Calculated properties

| Crystal | Symmetry | Theory | Volume [Å³/atom] |
|---|---|---|---|
| Ti₄Ta₄W₃ | No. 12 | PBEsol | 16.6 |
| Sc2Ni2Pd2ZnCd | P-4m2 | MACE-MPA-0 (machine-learned potential) | 15.9 |
| Pt₆Zn₈Al | No. 148 | PET-OMAD-S (machine-learned potential) | 15.8 |
| Al2PbBr6 | R3 | r2SCAN+D3(BJ) | 33.4 |
| KSnH | Ama2 | PBEsol | 26.6 |
| CdZnGe₂As₄ | No. 82 | HSE06 | 23.9 |
| Zn₂Al₃ | No. 164 | r²SCAN | 15.5 |
| BaMg2Ag2Ga2 | R-3m | PET-MAD-S 1.6 (machine-learned potential) | 23.1 |